[r2SCAN+rVV10] cubic FeNi3(111) with a hexagonal Ta5N6(0001) overlayer: interfacial work of separation = 3.49 J/m2, d_min (film–substrate) = 2.64 Å, contact potential difference (CPD) = -1.15 eV